Calculated properties

| crystal | system | theory | bond length from Cu to the ligand's O on N [Å] | bond length from Cu to the ligand's carbonyl O [Å] | bond length from Cu to water [Å] |
|---|---|---|---|---|---|
| [Cu(C2H4NO2)(H2O)]⁰(aq) | distorted T-shaped, singlet, ligand bound by 1 O on N and 1 carbonyl O, protonated at amide N; ligand, in any protonation state: acetohydroxamate | B3LYP-D4/C-PCM with no outer waters | 1.932 | 2.256 | 1.959 |